PBEsol on HSE06 geometries run on ordered Hf₀.₅Zr₀.₅O₂ in Pc, No. 7, hafnium-site gallium next to oxygen-site fluorine (Ga_Hf–F_O), polar orthorhombic phase, Hf and Zr in alternate (001) planes, charge +1, spin 1/2, on the O site with 2 Hf and 1 Zr at a mean 2.11 Å, about C1 symmetry, nucleus: Zr with 7 O at 2.02 to 2.37 Å, 2.37 Å from the atom with the most spin (remark: a lower, rearranged state exists) finished: quadrupolar coupling constant of ⁹¹Zr = -39.3 MHz, integrated spin magnetization in the atom's Voronoi volume = -0.009 electrons
r2SCAN on HSE06 geometries run on m-ZrO₂, zirconium-site ruthenium (Ru_Zr), charge +2, spin 1, about C1 symmetry, nucleus: Zr with 7 O at 2.04 to 2.27 Å, 3.45 Å from the atom with the most spin (remark: not checked against measurements; the ground state is unsure) finished: quadrupolar coupling constant of ⁹¹Zr = -27.6 MHz